{"compound": "dissociation of adsorbed CH3OH into adsorbed CH2OH and H on O-precovered Rh(111) (11.9 O atoms per nm²)", "system": "1.01 nm² surface supercell", "method": "r2SCAN+rVV10//rev-vdW-DF2", "remark": "the same calculation in rev-vdW-DF2 missed its lab check on clean surfaces' barriers; the layer rearranges into a higher form than its reference, and a lower one may exist; the barrier may be too high, as the path starts above the reactants' lowest state; the slab's lower magnetic state isn't used", "reverse activation barrier from the separately adsorbed products [eV]": 0.35}
{"compound": "reaction Si3H8* → SiH3SiHSiH3* + H* on Si-terminated PtSi(011) (axes b < a < c) precovered with 15.8 Si per nm²", "system": "1.58 nm² surface supercell", "method": "RPBE//rev-vdW-DF2", "remark": "the surface itself rearranges; the layer rearranges into a lower form than its reference; an adsorbed state may be short-lived; the search may have missed a lower arrangement of the layer", "reverse activation barrier from the separately adsorbed products [eV]": 1.90}
{"compound": "the reaction SiH3Cl* → SiH2Cl* + H* on Si-terminated tetragonal MoSi2(112) precovered with 2.4 (CH3)3CN per nm²", "system": "1.65 nm² cell", "method": "RPBE//rev-vdW-DF2", "reverse activation barrier from the separately adsorbed products [eV]": 1.46, "transition-state energy referenced to the vapor-phase reactant [eV]": 1.28}
{"compound": "surface reaction SiH2Cl2* → SiHCl2* + H* on CoSi (100), Co/Si-terminated, carrying 1.9 EtCp per nm² beforehand", "system": "1.56 nm² surface supercell", "method": "r2SCAN+rVV10//rev-vdW-DF2", "remark": "the same calculation in rev-vdW-DF2 missed its lab check on clean surfaces' barriers; the slab's lower magnetic state isn't used", "reverse activation barrier from the separately adsorbed products [eV]": 0.14, "transition-state energy referenced to the vapor-phase reactant [eV]": -1.70}
{"compound": "the reaction SiH3CH3* → SiH2CH3* + H* on Ni-terminated δ-Ni2Si(100) (axes b < a < c) precovered with 7.6 CH3 per nm²", "system": "1.05 nm² cell", "method": "r2SCAN+rVV10//rev-vdW-DF2", "remark": "the same calculation in rev-vdW-DF2 missed its lab check on clean surfaces' barriers; the surface itself rearranges; the layer rearranges into a higher form than its reference, and a lower one may exist; the search may have missed a lower arrangement of the layer; getting through the layer probably has a higher barrier", "reverse activation barrier from the separately adsorbed products [eV]": 0.25}
{"compound": "reaction Ru(Me-amd)2(CO)2* → Ru(Me-amd)(CO)2* + Me-amd* on Ru(10-15) precovered with 17.7 Si per nm²", "system": "1.69 nm² cell, Me-amd: N,N'-dimethylacetamidinate", "method": "rev-vdW-DF2", "remark": "this method missed its lab check on clean surfaces' barriers; the surface itself rearranges; the layer rearranges into a lower form than its reference; the layer is metastable; DFT didn't follow the whole path", "reverse activation barrier from the separately adsorbed products [eV]": 3.01}
{"compound": "reaction Si3H8* → SiH3SiH2* + SiH3* on Si-terminated NbSi2(10-12) precovered with 3.9 N(CH3)2 per nm²", "system": "1.53 nm² surface supercell", "method": "RPBE//rev-vdW-DF2", "remark": "the surface itself rearranges; the layer rearranges into a higher form than its reference, and a lower one may exist; an adsorbed state may be short-lived; only an estimate, as no saddle converged", "reverse activation barrier from the separately adsorbed products [eV]": 1.57}
{"compound": "reaction AlH(CH3)2* → AlH(CH3)* + CH3* on Al-terminated γ-TiAl(110) precovered with 4.4 N(CH3)2 per nm²", "system": "1.37 nm² surface supercell", "method": "rev-vdW-DF2", "remark": "this method missed its lab check on clean surfaces' barriers; the layer rearranges into a higher form than its reference, and a lower one may exist; only an estimate, as no saddle converged; further bonds break past the saddle", "reverse activation barrier from the separately adsorbed products [eV]": 1.46, "transition-state energy referenced to the vapor-phase reactant [eV]": -0.17}
{"compound": "dissociation of adsorbed SiH2I2 into adsorbed SiHI2 and H on I-covered, Si-terminated tetragonal WSi2(112) (5.6 I nm⁻²)", "system": "1.24 nm² surface supercell", "method": "RPBE//rev-vdW-DF2", "remark": "the surface itself rearranges; the layer rearranges into a higher form than its reference, and a lower one may exist; the layer has a lower arrangement that the search missed; the barrier may be too high, as the path starts above the reactants' lowest state; may include a further rebuilding of the surface; a lower path, on which other bonds change too, may exist", "reverse activation barrier from the separately adsorbed products [eV]": 2.16}
{"compound": "elementary step CH4* → CH3* + H* on CoAl(110) (Al/Co termination, Al(CH3) precoverage 6.6 nm⁻²)", "system": "0.91 nm² surface supercell", "method": "r2SCAN+rVV10//rev-vdW-DF2", "remark": "the same calculation in rev-vdW-DF2 missed its lab check on clean surfaces' barriers; the layer rearranges into a higher form than its reference, and a lower one may exist; the barrier may be too high, as the path starts above the reactants' lowest state; the slab's lower magnetic state isn't used", "reverse activation barrier from the separately adsorbed products [eV]": 0.62}
{"compound": "splitting of surface-bound SiH2I2 into surface-bound SiHI2 and one hydrogen adatom on the Si termination of C54-TiSi2(111) precovered with N(CH3)2 at an areal density of 3.7 nm⁻²", "system": "1.36 nm² surface supercell", "method": "r2SCAN+rVV10//rev-vdW-DF2", "remark": "the same calculation in rev-vdW-DF2 missed its lab check on clean surfaces' barriers; the layer rearranges into a higher form than its reference, and a lower one may exist", "reverse activation barrier from the separately adsorbed products [eV]": 1.57}
{"compound": "elementary step SiH4* → SiH3* + H* on NiSi(111) (Ni/Si termination, CH2CHCH2 precoverage 1.7 nm⁻²)", "system": "1.16 nm² surface supercell", "method": "rev-vdW-DF2", "remark": "this method missed its lab check on clean surfaces' barriers", "reverse activation barrier from the separately adsorbed products [eV]": 1.29, "transition-state energy referenced to the vapor-phase reactant [eV]": -0.17}
{"compound": "the reaction CH3OH* → CH3* + OH* on Mo(110) precovered with 5.3 Cl per nm²", "system": "1.12 nm² cell", "method": "RPBE//rev-vdW-DF2", "remark": "the layer rearranges into a higher form than its reference, and a lower one may exist; a structure isn't fully relaxed; a lower path, on which other bonds change too, may exist", "reverse activation barrier from the separately adsorbed products [eV]": 2.27}
{"compound": "reaction HCN* → CH* + N* on Al/Sc-terminated Al3Sc(111) precovered with 12.1 N per nm²", "system": "1.16 nm² surface supercell", "method": "RPBE//rev-vdW-DF2", "remark": "the surface itself rearranges; the layer rearranges into a higher form than its reference, and a lower one may exist; the layer rearranges into a lower form than its reference; the layer has a lower arrangement that the search missed; may include a further rebuilding of the surface", "reverse activation barrier from the separately adsorbed products [eV]": 2.35}
{"compound": "the reaction SiH3CH3* → CH3* + SiH3* on Ru/Si-terminated CsCl-type RuSi(110) precovered with 7.2 Cl per nm²", "system": "0.97 nm² cell", "method": "rev-vdW-DF2", "remark": "this method missed its lab check on clean surfaces' barriers; the surface itself rearranges; the layer rearranges into a higher form than its reference, and a lower one may exist; the barrier may be too high, as the path starts above the reactants' lowest state", "reverse activation barrier from the separately adsorbed products [eV]": 0.89}
{"compound": "Cl elimination from adsorbed SiH2Cl2 to adsorbed SiH2Cl on Si-terminated CoSi2(111) carrying 3.4 EtCp/nm²", "system": "1.49 nm² surface supercell", "method": "rev-vdW-DF2", "remark": "this method missed its lab check on clean surfaces' barriers; the layer rearranges into a lower form than its reference; the layer has a lower arrangement that the search missed; only an estimate, as no saddle converged", "reverse activation barrier from the separately adsorbed products [eV]": 1.73}
{"compound": "SiCl3OH* dissociation into SiCl2OH* and Cl* on Si-terminated Mo3Si(110) with 11.8 preadsorbed O atoms per nm²", "system": "1.35 nm² surface supercell", "method": "rev-vdW-DF2", "remark": "this method missed its lab check on clean surfaces' barriers; the surface itself rearranges; the layer rearranges into a lower form than its reference; the layer has a lower arrangement that the search missed", "reverse activation barrier from the separately adsorbed products [eV]": 1.15}
{"compound": "reaction Si2H6* → SiH3SiH2* + H* on Si-terminated IrSi(011) (axes b < a < c) precovered with 2.5 CH2CHCH2 per nm²", "system": "1.57 nm² surface supercell", "method": "r2SCAN+rVV10//rev-vdW-DF2", "remark": "the same calculation in rev-vdW-DF2 missed its lab check on clean surfaces' barriers; the saddle has no imaginary mode on a rigid slab; the saddle is mainly another motion than the bond's breaking", "reverse activation barrier from the separately adsorbed products [eV]": 2.55, "transition-state energy referenced to the vapor-phase reactant [eV]": -0.14}
{"compound": "the reaction CO* → C* + O* on Si-terminated NiSi2(111) precovered with 15.6 Si per nm²", "system": "1.15 nm² cell", "method": "RPBE//rev-vdW-DF2", "remark": "the surface itself rearranges; an adsorbed state may be short-lived; the barrier may be too high, as the path starts above the reactants' lowest state", "reverse activation barrier from the separately adsorbed products [eV]": 1.23}
{"compound": "the reaction H2* → 2 H* on Ir(211) precovered with 9.1 O per nm²", "system": "1.09 nm² cell", "method": "RPBE//rev-vdW-DF2", "remark": "the layer rearranges into a lower form than its reference; the layer has a lower arrangement that the search missed; the search may have missed a lower arrangement of the layer; the saddle is mainly another motion than the bond's breaking", "reverse activation barrier from the separately adsorbed products [eV]": 0.85}
{"compound": "reaction CuI* → Cu* + I* on Al-terminated θ-CuAl2(001) precovered with 6.8 I per nm²", "system": "1.46 nm² surface supercell", "method": "r2SCAN+rVV10//rev-vdW-DF2", "remark": "the same calculation in rev-vdW-DF2 missed its lab check on clean surfaces' barriers; the surface itself rearranges; an adsorbed atom has sunk below the surface; an adsorbed state may be short-lived; the saddle has no imaginary mode on a rigid slab; the saddle is mainly another motion than the bond's breaking; a reactant or product has no intact minimum", "reverse activation barrier from the separately adsorbed products [eV]": 0.36}
{"compound": "the reaction TaBr* → Ta* + Br* on Si-terminated TaSi2(10-12) precovered with 3.9 Cl per nm²", "system": "1.53 nm² cell", "method": "r2SCAN+rVV10//rev-vdW-DF2", "remark": "the same calculation in rev-vdW-DF2 missed its lab check on clean surfaces' barriers; an adsorbed state may be short-lived; only an estimate, as no saddle converged", "reverse activation barrier from the separately adsorbed products [eV]": 0.65}
{"compound": "AlH(CH3)2(ads) → Al(CH3)2(ads) + H(ads) on acac-precovered (2.4 nm⁻²) Al/Ni-terminated NiAl(110)", "system": "1.64 nm² cell, acac: acetylacetonate", "method": "optB88-vdW//rev-vdW-DF2", "remark": "the same calculation in rev-vdW-DF2 missed its lab check on clean surfaces' barriers; the layer rearranges into a lower form than its reference", "reverse activation barrier from the separately adsorbed products [eV]": 0.56}
{"compound": "reaction Rh(CH2CHCH2)(CO)2* → Rh(CH2CHCH2)(CO)* + CO* on Al/Rh-terminated RhAl(110) precovered with 4.0 Al(CH3) per nm²", "system": "1.01 nm² surface supercell", "method": "rev-vdW-DF2", "remark": "this method missed its lab check on clean surfaces' barriers", "reverse activation barrier from the separately adsorbed products [eV]": 0.90, "transition-state energy referenced to the vapor-phase reactant [eV]": -2.45, "ΔΔE_TS (covered − clean, each vs. gas phase) [eV]": 0.23}
{"compound": "dissociation of adsorbed AlH(CH3)2 into adsorbed AlH(CH3) and CH3 on Al-terminated Al3Ti(110) with 10.0 preadsorbed Cl atoms per nm²", "system": "1.4 nm² surface supercell", "method": "r2SCAN+rVV10//rev-vdW-DF2", "remark": "the same calculation in rev-vdW-DF2 missed its lab check on clean surfaces' barriers; the surface itself rearranges; the layer rearranges into a lower form than its reference; an adsorbed state may be short-lived; the layer has a lower arrangement that the search missed; may include a further rebuilding of the surface; only an estimate, as no saddle converged; the top lies below the separated reactants or products", "reverse activation barrier from the separately adsorbed products [eV]": -0.07}
{"compound": "the reaction SiH2I2* → SiH2I* + I* on Si-terminated MnP-type RhSi(011) (axes b < a < c) precovered with 12.6 Si per nm²", "system": "1.58 nm² cell", "method": "RPBE//rev-vdW-DF2", "remark": "the search may have missed a lower arrangement of the layer", "reverse activation barrier from the separately adsorbed products [eV]": 1.28, "transition-state energy referenced to the vapor-phase reactant [eV]": 0.56}